Computed values

Compound & Symmetry & Case & Method & Remark & Result \\
\hline
calcium yttrium telluride (CaY2Te3) & P-3m1 & (11-20)-oriented surface, 4.4 Å thick & vdW-DF2 & - & density of states within about 0.2 eV of the Fermi energy 0.769 states/eV per atom \\
intermetallic Ir4Ni & R-3m & (10-11)-oriented surface, 9.3 Å thick & r2SCAN+rVV10 & - & density of states within about 0.2 eV of the Fermi energy 1.326 states/eV per atom \\
intermetallic HfPdAu2 & Pmmn & (0 0 1)-oriented surface, 15.0 Å thick & HISS & - & density of states within about 0.2 eV of the Fermi energy 0.384 states/eV per atom \\
calcium palladium antimonide (Ca2Pd6Sb) & C2/m & - & r2SCAN+D3(BJ)+SOC & - & density of states within about 0.2 eV of the Fermi energy 0.459 states/eV per atom \\
intermetallic Mg4Sc3Ag & P4/mmm & (1 1 0)-oriented surface, 12.3 Å thick & LDA & - & density of states within about 0.2 eV of the Fermi energy 1.058 states/eV per atom \\
intermetallic MoZn3 & Pm-3m & (1 1 1)-oriented surface, 8.8 Å thick & PBEsol & - & density of states within about 0.2 eV of the Fermi energy 0.639 states/eV per atom \\
scandium zirconium nitride (ScZrN2) & R-3m & (11-20)-oriented surface, 8.0 Å thick & PBEsol & doubtful & density of states within about 0.2 eV of the Fermi energy 0.295 states/eV per atom \\
CrRhAs & P-62m & (10-10) surface, 16.6 Å film & AM05 & not the ground state & density of states within about 0.2 eV of the Fermi energy 0.799 states/eV per atom; spin polarisation near the Fermi level 40.97 %; maximum spin magnetic moment on a single atom 3.657 μB \\